Calculated properties

a-InGaZnO4 (cooling rate 270 K/ps), O atom (bonded to 1 In, 1 Ga and 1 Zn; to 1 In, 2 Ga and 1 Zn without the defect; 2.38 Å from the defect) at an O vacancy (charge +2; the missing O was bonded to 1 In, 1 Ga and 2 Zn; nearest metals Zn at 1.6 Å, In at 2.3 Å, Zn at 2.3 Å, Ga at 2.7 Å and In at 3.4 Å) by DFT-r2SCAN (remark: not checked against measurements; a learned potential made the glass; without the cell's charged background, about 0.2 eV higher per unit of positive charge; with the core hole its sign may differ) → initial-state oxygen 1s core-electron binding energy minus its mean value in the film without defects 0.11 eV, initial-state contribution to the O 1s binding energy shift, referenced to the same atom with no defect present -0.22 eV